Simulation summary

We ran hybrid DFT (HSE06) on Sr2H3I (space group P-3m1) and found that its theoretical minimum direct band gap is 3.60 eV.
When CdCs2Te2 (space group Ibam) (nonmagnetic calculation) is calculated with DFT (PBE), the theoretical minimum direct band gap is 1.92 eV.
We ran DFT (r2SCAN) on Ru2Sm2O7 (space group Fd-3m) (remark: 4f levels left out) and found that its theoretical minimum direct band gap is 0.31 eV.
We ran hybrid DFT (HSE06) on MgGaAlH8 (space group P2) and found that its theoretical minimum direct band gap is 4.25 eV.
We ran r2SCAN+U on Ba2TiReO6 (space group Pmma) and found that its theoretical minimum direct band gap is 0.86 eV.
When Cd4KAs3 (space group P4/mmm) is calculated with hybrid DFT (HSE06), the theoretical minimum direct band gap is 0.48 eV.
We ran PBE0 on AgRbF4 (space group P4_2/m) and found that its theoretical minimum direct band gap is 5.19 eV, its density is 2.55 g cm⁻³ and its energy above the lowest-energy combination of other phases is 50 meV/atom.
When cubic HgCsCl3 (space group Pm-3m) is calculated with hybrid DFT (HSE06), the theoretical minimum direct band gap is 2.01 eV.